First-principles data

When orthorhombic BeCd4STe4 [Imm2] is calculated with MACE-MPA-0 (machine-learned potential), the frequency of the highest optical mode at Γ in the computed cell is 415.6 cm^-1.

When orthorhombic TaWN2 [Pmc2_1] is calculated with OFR2, the calculated E_g is 0.00 eV.

We ran r²SCAN on monoclinic Sr2CAs2ClBr [Cm] (-0.5% uniaxial deformation along [010]) (remark: without LO-TO splitting) and found that its top zone-centre optical mode is 1120 cm^-1.

When YZr2Al [P4/mmm] is calculated with PBEsol, the lowest zone-center optical phonon frequency (negative if imaginary) is 141.9 cm^-1, the phonon resistivity ρ_ph perpendicular to c at T = 300 K is 54.38 μΩ cm, the phonon-limited electrical resistivity ρ_c at 300 K is 31.52 μΩ cm, the e-ph coupling constant is 0.250 and the electron mean free path at 300 K is 6.289 nm.